DFT results

With DLPNO-CCSD(T)/CBS//B3LYP-D4 plus ωB97M-V/SMD solvation, we obtain for the aqueous cleavage of the Si-O bond of Si(OH)3-OH by HF (no further explicit waters, etchant at 1 mol/L, an alternative to the lowest path found, associative path) (remark: this method missed its lab check) a Gibbs free energy of activation ΔG‡ at 25 °C for the greatest climb from the reactants or any previously reached minimum of 106.6 kJ/mol.
Calculations on gaseous RhF (name: rhodium monofluoride) with r²SCAN-D4//ωB97X-D3(BJ) (remark: not checked against measurements; an electronic state is unsure) yield a vertical ionization potential of 9.09 eV, an adiabatic ionisation energy of 9.01 eV and a VEA of 1.38 eV.
Calculations on grain boundary diffusion of In along the Σ5 (310)[001] symmetric tilt grain boundary in fcc Cu with DFT (r2SCAN) (remark: this method missed its lab check) yield an energy barrier for migration along [001] of the pair formed by In on a Cu site and a Cu vacancy of 1.43 eV, an energy barrier for migration along [1-30] of the pair formed by In on a Cu site and a Cu vacancy of 1.47 eV, an E_m of the In interstitial/interstitialcy along [001] of 1.34 eV and an E_m of the In interstitial/interstitialcy along [1-30] of 1.45 eV.
With PBE0-D3(BJ)//ωB97X-D3(BJ), we obtain for the pre-reaction complex of the gas-phase ligand exchange MoF6 + Al(CH3)3 → Mo(CH3)F5 + Al(CH3)2F (spin-zero state) (remark: not checked against measurements) an enthalpy relative to the separated reactants at 298 K of -19.0 kJ/mol.